Simulation summary

## titanite (calcium titanium silicate) (space group C2/c, No. 15)
r2SCAN results
wavenumber of the most intense infrared band: 83 cm-1
band strength A of the most intense IR absorption: 2003 km/mol
total IR intensity: 11572 km/mol
maximum polar-mode LO frequency ω_LO: 1009 cm-1

## orthorhombic ZnTeO4 (space group Pnc2, No. 30)
r2SCAN results
wavenumber of the most intense infrared band: 623 cm-1
band strength A of the most intense IR absorption: 694 km/mol
total IR intensity: 4291 km/mol
maximum polar-mode LO frequency ω_LO: 794 cm-1

## Y3FeO6 (space group Cmc21)
r²SCAN+U and HSE06 results
wavenumber of the most intense infrared band: 319 cm-1
band strength A of the most intense IR absorption: 1250 km/mol
total IR intensity: 7926 km/mol
maximum polar-mode LO frequency ω_LO: 694 cm-1

## tetragonal Zr2Pd2AlSb (space group I-42d, No. 122)
r2SCAN results
wavenumber of the most intense infrared band: 194 cm-1
band strength A of the most intense IR absorption: 351 km/mol
total IR intensity: 1253 km/mol
maximum polar-mode LO frequency ω_LO: 284 cm-1

## monoclinic Ca2Hf3S8 (space group C2/m, No. 12)
r2SCAN results
wavenumber of the most intense infrared band: 171 cm-1
band strength A of the most intense IR absorption: 2131 km/mol
total IR intensity: 7613 km/mol
maximum polar-mode LO frequency ω_LO: 368 cm-1

## cubic YFeF6 (space group Fm-3m, No. 225)
r²SCAN+U and HSE06 results
wavenumber of the most intense infrared band: 477 cm-1
band strength A of the most intense IR absorption: 2482 km/mol
total IR intensity: 3315 km/mol
maximum polar-mode LO frequency ω_LO: 631 cm-1

## NiFeSe4 (space group P21/c)
r²SCAN and PBEsol+U results
wavenumber of the most intense infrared band: 283 cm-1
band strength A of the most intense IR absorption: 212 km/mol
total IR intensity: 646 km/mol
maximum polar-mode LO frequency ω_LO: 295 cm-1

## orthorhombic Sr3GeO (space group Imma, No. 74)
r²SCAN+rVV10 and r²SCAN results
wavenumber of the most intense infrared band: 281 cm-1
band strength A of the most intense IR absorption: 649 km/mol
total IR intensity: 2925 km/mol
maximum polar-mode LO frequency ω_LO: 360 cm-1